Computed values

compound & space group & functional & result \\
\hline
RuAuZn2 & P4/mmm & MACE-MPA-0 (machine-learned potential) & lowest zone-center optical phonon frequency (negative if imaginary) 94.27 cm-1 \\
ordered AlP$_{0.25}$As$_{0.75}$ & Pmm2, #25 & PET-OMat-S (machine-learned potential) & E$_{f}$ -0.51 eV atom⁻¹ \\
CdBeO$_{2}$ & Pmn2$_{1}$, #31 & DFT-r2SCAN & lowest zone-center optical phonon frequency (negative if imaginary) 71.95 cm-1 \\
CuPdLaCa & F-43m, #216 & DFT (LDA) & near-Fermi-level density of states (DOS, window half-width ≈ 0.2 eV) 0.631 states/eV per atom; average electron speed at the Fermi level 5.022 10⁵ m/s \\